dimerized Si(100)-(2×1) with one terminal Si-F bond per dimer atom, etch step F2(g) → F (on a further Si and a further Si) + F (on the site's neighbour Si), with the surface's Si-Si parted (the first reaction of F2 near the Si-Si dimer bond of (*Si)2(*SiF)SiF; biaxially strained by -2%), lateral cell size: 1.14 nm² / RPBE//r²SCAN+rVV10 (remark: not checked against measurements) / adsorption energy before reaction (negative if bound): 0.11 eV / reaction energy (from the separated reactants to the product): -5.63 eV
α-cristobalite SiO2(101) with single silanols (one OH per surface Si) at 4.9 per nm², reaction O-H* + SiMe3(OEt) → O-SiMe2(OEt)* + CH4 (first ligand exchange), 1.63 nm² simulation cell / RPBE//r²SCAN+rVV10 (remark: not checked against measurements) / adsorption energy before reaction (negative if bound): 0.03 eV / reaction energy (from the separated reactants to the separated products): -1.20 eV / reaction energy (from the separated reactants to the adsorbed products, before desorption): -1.03 eV / desorption energy of the gaseous product: -0.18 eV